Relaxed structures from a DFT study of N on O's site in SnO2 (P42/mnm)

They can include metastable forms, forms that only their symmetry keeps from distorting, and reference structures, such as a clean host or a free molecule. Many lattices were held, and may come from another functional. Learned potentials proposed many of the starting structures, and made any amorphous part.

A supercell with the defect (1 N, 47 O and 24 Sn atoms, charge -1), relaxed in r2SCAN:
72
Lattice="0 0 -9.602 -9.5191 0 3.2007 4.7596 9.5191 0" pbc="T T T"
O -0.919 0.919 -7.986
Sn -2.381 2.367 -8
O 0.903 3.84 -8.018
O -0.926 5.701 -7.977
Sn 2.386 7.142 -8.002
O 0.914 8.589 -7.998
Sn -4.767 0.001 -6.398
O -8.047 1.436 -6.394
O -3.294 1.437 -6.399
O -6.208 3.305 -6.396
O -1.461 3.3 -6.4
Sn -4.76 4.759 -6.4
Sn 0 4.76 -6.401
O -3.309 6.214 -6.401
O 1.471 6.208 -6.401
O -1.475 8.089 -6.401
O 3.303 8.07 -6.403
O -0.908 0.909 -4.807
O -5.669 0.958 -4.805
Sn -7.149 2.397 -4.805
Sn -2.374 2.361 -4.801
O -3.839 3.817 -4.804
O 0.904 3.837 -4.785
O -5.675 5.688 -4.801
O -0.923 5.702 -4.825
Sn -2.384 7.141 -4.804
Sn 2.39 7.141 -4.802
O -3.851 8.587 -4.815
O 0.918 8.589 -4.803
Sn -4.772 0.005 -3.203
O -3.302 1.438 -3.196
O -8.058 1.458 -3.201
O -6.23 3.326 -3.202
O -1.453 3.266 -3.224
Sn -4.749 4.762 -3.204
Sn -0.033 4.792 -3.169
O -3.338 6.237 -3.229
O 1.511 6.194 -3.225
O -1.503 8.129 -3.232
O 3.3 8.077 -3.194
Sn -4.735 9.501 -3.198
O -5.677 0.949 -1.603
O -0.912 0.933 -1.61
Sn -7.147 2.396 -1.597
Sn -2.367 2.388 -1.602
O -3.838 3.828 -1.6
O 0.946 3.794 -1.601
O -5.668 5.69 -1.606
N -0.913 5.7 -1.601
Sn -2.337 7.102 -1.6
Sn 2.36 7.128 -1.6
O -3.825 8.562 -1.602
O 0.901 8.582 -1.602
Sn -4.771 0.003 0
Sn -0.011 0.011 -0.001
O -8.039 1.43 -0.007
O -3.3 1.436 -0.005
O -6.204 3.306 -0.005
O -1.45 3.26 0.022
Sn -4.759 4.767 0.003
Sn -0.036 4.791 -0.031
O -3.344 6.24 0.029
O 1.503 6.197 0.023
O -1.501 8.128 0.03
O 3.289 8.085 -0.008
Sn -4.741 9.503 -0.003
O -5.663 0.954 1.608
Sn -7.138 2.382 1.601
O -3.842 3.821 1.602
O -5.685 5.684 1.608
Sn -2.385 7.143 1.603
O -3.847 8.593 1.615

A supercell with the defect (1 N, 47 O and 24 Sn atoms, charge -1), relaxed in HSE06:
72
Lattice="0 0 -9.602 -9.5191 0 3.2007 4.7596 9.5191 0" pbc="T T T"
O -0.918 0.916 -7.987
Sn -2.382 2.366 -8
O 0.901 3.844 -8.018
O -0.926 5.698 -7.977
Sn 2.385 7.143 -8.002
O 0.914 8.594 -7.997
Sn -4.768 0.002 -6.398
O -8.047 1.44 -6.393
O -3.294 1.44 -6.399
O -6.211 3.304 -6.397
O -1.463 3.296 -6.401
Sn -4.76 4.759 -6.4
Sn -0.001 4.76 -6.401
O -3.308 6.216 -6.4
O 1.472 6.211 -6.4
O -1.476 8.084 -6.401
O 3.302 8.067 -6.403
O -0.906 0.906 -4.808
O -5.671 0.953 -4.805
Sn -7.15 2.398 -4.805
Sn -2.375 2.361 -4.802
O -3.842 3.82 -4.803
O 0.902 3.841 -4.784
O -5.674 5.686 -4.802
O -0.923 5.698 -4.826
Sn -2.384 7.141 -4.803
Sn 2.39 7.142 -4.802
O -3.85 8.591 -4.813
O 0.917 8.594 -4.803
Sn -4.773 0.004 -3.203
O -3.303 1.44 -3.197
O -8.057 1.461 -3.201
O -6.232 3.323 -3.202
O -1.457 3.262 -3.224
Sn -4.749 4.763 -3.205
Sn -0.034 4.793 -3.169
O -3.333 6.236 -3.229
O 1.511 6.202 -3.223
O -1.499 8.121 -3.232
O 3.3 8.075 -3.195
Sn -4.735 9.5 -3.197
O -5.678 0.945 -1.604
O -0.91 0.93 -1.611
Sn -7.147 2.397 -1.597
Sn -2.368 2.388 -1.603
O -3.841 3.83 -1.6
O 0.948 3.796 -1.601
O -5.667 5.688 -1.607
N -0.913 5.694 -1.601
Sn -2.333 7.098 -1.599
Sn 2.36 7.129 -1.6
O -3.823 8.565 -1.602
O 0.9 8.586 -1.601
Sn -4.772 0.003 0
Sn -0.01 0.011 -0.001
O -8.038 1.433 -0.007
O -3.3 1.438 -0.005
O -6.206 3.304 -0.006
O -1.457 3.258 0.02
Sn -4.758 4.767 0.003
Sn -0.037 4.792 -0.032
O -3.34 6.238 0.031
O 1.503 6.205 0.022
O -1.498 8.12 0.031
O 3.29 8.082 -0.007
Sn -4.74 9.503 -0.003
O -5.666 0.95 1.607
Sn -7.14 2.383 1.6
O -3.844 3.823 1.604
O -5.683 5.682 1.607
Sn -2.385 7.142 1.604
O -3.846 8.596 1.615

A supercell with the defect (1 N, 47 O and 24 Sn atoms, charge -1), relaxed in PBEsol:
72
Lattice="0 0 -9.602 -9.5191 0 3.2007 4.7596 9.5191 0" pbc="T T T"
O -0.909 0.927 -7.985
Sn -2.382 2.366 -7.999
O 0.892 3.832 -8.019
O -0.915 5.71 -7.978
Sn 2.386 7.143 -8.002
O 0.902 8.58 -7.998
Sn -4.768 0.001 -6.398
O -8.035 1.424 -6.393
O -3.283 1.426 -6.399
O -6.219 3.312 -6.397
O -1.471 3.307 -6.401
Sn -4.76 4.758 -6.4
Sn 0 4.759 -6.401
O -3.299 6.204 -6.401
O 1.481 6.2 -6.401
O -1.487 8.098 -6.4
O 3.292 8.08 -6.403
O -0.897 0.916 -4.806
O -5.658 0.968 -4.804
Sn -7.149 2.397 -4.805
Sn -2.373 2.36 -4.802
O -3.849 3.807 -4.805
O 0.893 3.829 -4.784
O -5.663 5.697 -4.801
O -0.911 5.711 -4.824
Sn -2.384 7.141 -4.804
Sn 2.391 7.142 -4.802
O -3.865 8.574 -4.816
O 0.906 8.579 -4.802
Sn -4.773 0.005 -3.203
O -3.291 1.429 -3.196
O -8.049 1.451 -3.201
O -6.241 3.335 -3.202
O -1.465 3.278 -3.223
Sn -4.747 4.761 -3.205
Sn -0.032 4.793 -3.17
O -3.322 6.226 -3.226
O 1.525 6.18 -3.225
O -1.519 8.142 -3.231
O 3.287 8.086 -3.193
Sn -4.733 9.499 -3.197
O -0.899 0.943 -1.612
O -5.666 0.959 -1.603
Sn -7.146 2.397 -1.597
Sn -2.367 2.388 -1.602
O -3.847 3.82 -1.6
O 0.932 3.783 -1.602
O -5.656 5.698 -1.607
N -0.889 5.72 -1.601
Sn -2.332 7.104 -1.6
Sn 2.356 7.126 -1.6
O -3.836 8.549 -1.602
O 0.886 8.571 -1.603
Sn -4.772 0.004 0
Sn -0.014 0.012 -0.001
O -8.027 1.419 -0.007
O -3.287 1.425 -0.006
O -6.213 3.313 -0.004
O -1.461 3.27 0.021
Sn -4.759 4.768 0.003
Sn -0.036 4.79 -0.031
O -3.331 6.231 0.027
O 1.515 6.185 0.024
O -1.516 8.139 0.03
O 3.275 8.095 -0.009
Sn -4.74 9.5 -0.003
O -5.65 0.965 1.609
Sn -7.14 2.381 1.6
O -3.852 3.813 1.602
O -5.675 5.693 1.607
Sn -2.385 7.142 1.604
O -3.859 8.582 1.616

A supercell with the defect (1 N, 47 O and 24 Sn atoms, charge -1), relaxed in RPBE:
72
Lattice="0 0 -9.602 -9.5191 0 3.2007 4.7596 9.5191 0" pbc="T T T"
O -0.885 0.956 -7.985
Sn -2.382 2.367 -8
O 0.87 3.804 -8.021
O -0.89 5.738 -7.978
Sn 2.388 7.142 -8.002
O 0.878 8.548 -7.999
Sn -4.767 0 -6.398
O -8.012 1.393 -6.392
O -3.259 1.397 -6.399
O -6.242 3.339 -6.399
O -1.491 3.334 -6.4
Sn -4.761 4.759 -6.4
Sn 0.003 4.758 -6.401
O -3.273 6.175 -6.401
O 1.506 6.171 -6.401
O -1.511 8.126 -6.4
O 3.267 8.11 -6.402
O -0.874 0.943 -4.805
O -5.633 0.997 -4.805
Sn -7.15 2.397 -4.806
Sn -2.372 2.359 -4.802
O -3.871 3.779 -4.806
O 0.87 3.801 -4.782
O -5.637 5.726 -4.799
O -0.885 5.741 -4.825
Sn -2.383 7.141 -4.804
Sn 2.393 7.141 -4.802
O -3.893 8.542 -4.817
O 0.881 8.548 -4.8
Sn -4.774 0.005 -3.203
O -8.027 1.425 -3.202
O -3.268 1.4 -3.197
O -1.49 3.31 -3.222
O -6.262 3.361 -3.202
Sn -4.744 4.758 -3.205
Sn -0.033 4.796 -3.169
O 1.556 6.142 -3.228
O -3.293 6.194 -3.225
O 3.262 8.112 -3.191
O -1.549 8.176 -3.231
Sn -4.732 9.499 -3.197
O -5.642 0.988 -1.603
O -0.876 0.969 -1.613
Sn -7.147 2.397 -1.597
Sn -2.368 2.385 -1.603
O -3.866 3.794 -1.599
O 0.902 3.75 -1.602
O -5.631 5.725 -1.609
N -0.842 5.77 -1.601
Sn -2.329 7.105 -1.6
Sn 2.35 7.12 -1.6
O -3.86 8.518 -1.602
O 0.865 8.546 -1.603
Sn -4.772 0.004 0.001
Sn -0.016 0.01 -0.001
O -8.006 1.39 -0.008
O -3.263 1.396 -0.005
O -6.235 3.338 -0.003
O -1.485 3.301 0.018
Sn -4.759 4.768 0.003
Sn -0.036 4.793 -0.032
O 1.546 6.147 0.027
O -3.304 6.201 0.025
O 3.248 8.121 -0.01
O -1.543 8.172 0.03
Sn -4.74 9.496 -0.003
O -5.625 0.993 1.609
Sn -7.143 2.378 1.601
O -3.872 3.788 1.602
O -5.65 5.723 1.607
Sn -2.384 7.142 1.604
O -3.884 8.55 1.617
